* Al2SiS [I-42d], (110) surface: r2SCAN meta-GGA ionization potential 5.31 eV
* 2H-YCuO2(10-10) [#194]: r2SCAN meta-GGA ionization potential 4.85 eV
* Sr2Si5N8(100) [#31]: r2SCAN meta-GGA ionization potential 5.41 eV
* calcium niobium oxide (CaNb2O6) [#60], (010) surface plane: r2SCAN meta-GGA ionization potential 7.63 eV